Simulation summary

Within DD-r²SCANH, YAgTeS (space group Cmm2, no. 35) is found to have a computed band-gap energy of 1.26 eV.
Within DFT (PBEsol), a (110) slab of Sc₃Ru₂Co (roughly 9 Å in thickness, corresponding to a {110} face of the cubic parent) is found to have a lattice parameter a of 4.443 Å, a unit-cell edge length b of 9.381 Å, a mean NN distance of 2.623 Å and a distance between the outermost atomic planes of 6.641 Å.
A neutral Ag-on-Ca antisite in CaAgAl6 (space group P4/mmm) (32-atom cell, from the pure elements) was studied in hybrid DFT (HSE06) (remark: doubtful: it includes the strain energy of another functional's geometry), where its defect formation enthalpy ΔHf equals 2.58 eV.
Within DFT (r2SCAN), a neutral V vacancy (next to 6 Mo, 4 Nb and 4 V) in Nb2V5Mo5 (space group C2/m) (36-atom cell) is found to have an average outward displacement of the defect's nearest neighbors of -0.010 Å and a displacement d_max of the most displaced host atom of 0.045 Å.
Within DFT (LDA), W substituting for Nb (site 3 of 4) in Nb2CN (space group P3m1) (25% W) is found to have a near-Fermi-level density of states (DOS, window half-width ≈ 0.4 eV) of 0.385 states/eV per atom.
Neutral Cu on the Sn site (CuSn) (site 1 of 2) in Au₄CuSn₃ (space group P6̄m2, no. 187) (32-atom supercell, elemental reference states) was studied in PET-OMat-S (machine-learned potential), where its defect formation enthalpy ΔHf equals 0.88 eV.
Within hybrid DFT (HSE06), Y₅Rh₂O₁₂ (space group C2/m, no. 12) is found to have a V/N of 13.0 A^3/atom.
a (100)-oriented LaNbPO surface (space group P4/nmm, no. 129) (film 12.0 angstroms in thickness) was studied in DFT (LDA), where its near-Fermi-level density of states (DOS, window half-width ≈ 0.2 eV) equals 0.406 states/eV per atom.